First-principles data

an extra B atom in amorphous Ni50Ta50 (relaxed from the largest voids, mean over sites) was studied in RPBE on r²SCAN geometries (remark: not checked against measurements; a learned potential made the glass), where its E_sol (ref. bulk B) equals -0.90 eV and its E_sol(TS) of the lowest-barrier hop, ref. bulk B equals 0.16 eV. Within r²SCAN+rVV10 on r²SCAN geometries, an extra Rh atom in amorphous SiO2 with one OH group per six Si (q = +1, midgap Fermi level, mean over the most stable site in each supercell) (remark: not checked against measurements; the glass is a bond-switching model) is found to have an E_sol (ref. bulk Rh) of 3.15 eV and a solution energy with a gas-phase Rh atom as reference of -2.63 eV. Fe_{C} in orthorhombic Mo2C in Pbcn (chemical-potential range limited by precipitation of the pure elements or by vacancies forming spontaneously, without other compounds as competing phases) was studied in PBEsol on r²SCAN geometries (remark: not checked against measurements), where its Fe impurity formation energy in the Mo-rich limit, referenced to bulk Fe equals 3.40 eV and its Fe impurity formation energy in the C-rich limit, referenced to bulk Fe equals 4.01 eV. Os_{Al} in hexagonal Ti2AlN in P63/mmc was studied in PBEsol on r²SCAN geometries (remark: not checked against measurements), where its solution energy of Os relative to bulk Os and bulk Al equals 0.84 eV. Ta interstitial in hydrogenated amorphous silicon nitride (a-SiN:H, 20 at.% H) (q = +1, midgap Fermi level, mean over the most stable site in each supercell) was studied in PBEsol on r²SCAN geometries (remark: not checked against measurements; the glass is a bond-switching model; the glass settled further in some cells), where its E_sol (ref. bulk Ta) equals 1.78 eV and its solution energy with a gas-phase Ta atom as reference equals -7.15 eV. Al_{Ni} in cubic NiSi2 in Fm-3m was studied in RPBE on r²SCAN geometries (remark: not checked against measurements), where its solution energy of Al relative to bulk Al and bulk Ni equals 2.60 eV. Within RPBE on r²SCAN geometries, Pd_{Ru} in tetragonal Ru2Al3 in I4/mmm (remark: not checked against measurements) is found to have a solution energy of Pd relative to bulk Pd and bulk Ru of -0.34 eV. Li_{i} in hexagonal ZrB2 in P6/mmm was studied in PBEsol on r²SCAN geometries (remark: not checked against measurements; may not be converged with the cell's size), where its dissolution energy of Li, referenced to bulk Li equals 5.81 eV. Within r²SCAN, Na on Zr's site in ZrSi2 in Cmcm (remark: not checked against measurements) is found to have a solution energy of Na relative to bulk Na and bulk Zr of 3.31 eV. In_{Si} in hexagonal Pd2Si in P-62m (lowest of the nonequivalent sites, elemental-reference or zero-vacancy-energy bounds for the rich limits, equilibrium with other compounds disregarded) was studied in r²SCAN (remark: not checked against measurements), where its In impurity formation energy in the Pd-rich limit, referenced to bulk In equals -1.65 eV and its In impurity formation energy in the Si-rich limit, referenced to bulk In equals 0.43 eV. Nb on Re's site in Re in P63/mmc was studied in PBEsol on r²SCAN geometries (remark: not checked against measurements), where its dissolution energy of Nb, referenced to bulk Nb equals 0.65 eV. Within r²SCAN, Li_{Mo} in hexagonal MoC in P-6m2 (remark: not checked against measurements) is found to have a solution energy of Li relative to bulk Li and bulk Mo of 3.76 eV. One Ar atom in amorphous Hf2Si2O5N2 (at one cell's lowest site, centred 2.55 Å from the nearest atom of the undisturbed glass, closest contact Ar to O 2.77 Å) was studied in r²SCAN on r²SCAN+rVV10 geometries (remark: not checked against measurements; a learned potential made the glass), where its insertion energy (from the gas phase, negative when bound) equals 1.18 eV. Within r²SCAN, B_{i} in cubic Au in Fm-3m (most favorable B site, 6-fold coordinated by Au, μ_B = μ(α-rhombohedral B)) (remark: this method missed its lab check on heats of solution) is found to have a solution energy without ZPE correction of 1.91 eV. an extra Pt atom in amorphous Ni55W45 (relaxed from the largest voids, mean over sites) was studied in RPBE on r²SCAN geometries (remark: not checked against measurements; a learned potential made the glass), where its E_sol (ref. bulk Pt) equals -0.57 eV. Within r²SCAN on r²SCAN+rVV10 geometries, one CO molecule in GeSe2 in the amorphous state (lowest-energy interstitial site of one cell, centre 3.41 Å from the nearest pristine host atom, shortest contact with the host C···Se 3.16 Å) (remark: not checked against measurements; a learned potential made the glass) is found to have an insertion energy (from the gas phase, negative when bound) of -0.09 eV. N at a vacancy trap on the W sublattice of hexagonal WC in P-6m2 (N in V_W (5 W, 1 C nearby), displaced host C, solution energy with vacancy formation, μ_N from N2(g), μ_W = elemental W) was studied in r²SCAN+rVV10 on rescaled r²SCAN geometries (remark: not checked against measurements), where its solution energy without ZPE correction equals 5.88 eV and its impurity solution energy after r2SCAN zero-point correction equals 5.91 eV. Within RPBE on rescaled r²SCAN geometries, P at a vacancy trap on the Ir sublattice of orthorhombic IrSi in Pnma (P–Ir coordination number 5, V_Ir rearranged to V_Si + Si_Ir, vacancy E_f included, reference states: P2(g) and elemental Ir) (remark: not checked against measurements) is found to have a solution energy without ZPE correction of 1.20 eV and an impurity solution energy after r2SCAN zero-point correction of 1.24 eV. Rh_{i} in hexagonal VN in P-6m2 was studied in optB86b-vdW on r²SCAN geometries (remark: not checked against measurements), where its dissolution energy of Rh, referenced to bulk Rh equals 12.20 eV. A vanadium interstitial defect in trigonal Ta2N in P-31m was studied in optB86b-vdW on r²SCAN geometries (remark: not checked against measurements), where its dissolution energy of V, referenced to bulk V equals 6.40 eV. Cd_{Si} in cubic RuSi in Pm-3m was studied in optB86b-vdW on r²SCAN geometries (remark: not checked against measurements; may not be converged with the cell's size), where its solution energy of Cd relative to bulk Cd and bulk Si equals 1.97 eV. Within r²SCAN, an extra Mn atom in hydrogenated amorphous silicon carbonitride (SiCN:H) with 39% H (charge +1, Fermi level at mid-gap, mean over cells' lowest sites) (remark: not checked against measurements; the glass is a bond-switching model) is found to have an E_sol (ref. bulk Mn) of 2.12 eV and a solution energy with a gas-phase Mn atom as reference of -1.10 eV. One triplet O2 molecule in Ta2O5 in the amorphous state (energetically preferred site in one glass model, centered 2.45 Å from the nearest atom of the unperturbed network, closest approach O–O at 2.60 Å) was studied in r²SCAN+rVV10 (remark: not checked against measurements; a learned potential made the glass; the search can miss sites where the gas takes an electron or reacts), where its insertion energy (from the gas phase, negative when bound) equals 0.00 eV and its zero-point energy correction to the solution energy equals 0.05 eV. Within PBEsol on r²SCAN geometries, Ni on Hf's site in Hf in P63/mmc (remark: not checked against measurements) is found to have a dissolution energy of Ni, referenced to bulk Ni of 0.50 eV. an Rh atom dissolved interstitially in amorphous Na2Si2O5 (q = +3, midgap Fermi level, mean over the most stable site in each supercell) was studied in r²SCAN (remark: not checked against measurements; a learned potential made the glass), where its E_sol (ref. bulk Rh) equals 4.93 eV and its solution energy with a gas-phase Rh atom as reference equals -0.47 eV. Si on Al's site in ScAl in Pm-3m was studied in RPBE on r²SCAN geometries (remark: not checked against measurements), where its solution energy of Si relative to bulk Si and bulk Al equals 0.05 eV. Al on Si's site in Ni2Si in Pnma (rich limits set by the pure elements or spontaneous vacancies, ignoring other compounds) was studied in PBEsol on r²SCAN geometries (remark: not checked against measurements), where its Al impurity formation energy in the Ni-rich limit, referenced to bulk Al equals -1.72 eV and its Al impurity formation energy in the Si-rich limit, referenced to bulk Al equals 0.16 eV. Interstitial Os in Ni3Si in Pm-3m was studied in optB86b-vdW on r²SCAN geometries (remark: not checked against measurements; it pushes an atom of Ni off its site), where its dissolution energy of Os, referenced to bulk Os equals 4.52 eV. Within r²SCAN, Cr_{Rh} in cubic RhAl in Pm-3m (chemical-potential range limited by precipitation of the pure elements or by vacancies forming spontaneously, without other compounds as competing phases) (remark: not checked against measurements) is found to have a Cr impurity formation energy in the Rh-rich limit, referenced to bulk Cr of 1.96 eV and a Cr impurity formation energy in the Al-rich limit, referenced to bulk Cr of 0.18 eV. Within PBEsol on rescaled r²SCAN geometries, Cl at a vacancy trap on the Nb sublattice of trigonal Nb2N in P-31m (5 Nb and 4 N around the Cl atom, energy to form the vacancy counted, Cl2 gas as the Cl source, removed Nb placed in a pure Nb reservoir) (remark: not checked against measurements) is found to have a solution energy without ZPE correction of 3.00 eV and an impurity solution energy after r2SCAN zero-point correction of 3.03 eV. Sn_{B} in hexagonal TiB2 in P6/mmm (chemical-potential range limited by precipitation of the pure elements or by vacancies forming spontaneously, without other compounds as competing phases) was studied in PBEsol on r²SCAN geometries (remark: not checked against measurements; may not be converged with the cell's size), where its Sn impurity formation energy in the Ti-rich limit, referenced to bulk Sn equals 7.06 eV and its Sn impurity formation energy in the B-rich limit, referenced to bulk Sn equals 8.76 eV. an Au atom dissolved interstitially in amorphous SiO2 (q = +3, midgap Fermi level, mean over the most stable site in each supercell) was studied in DD-PBE0 on r²SCAN geometries (remark: not checked against measurements; a learned potential made the glass; charge or spin leaves the guest in some cells; an electronic state is unsure; this method may prefer other sites), where its solution energy with a gas-phase Au atom as reference equals 7.82 eV.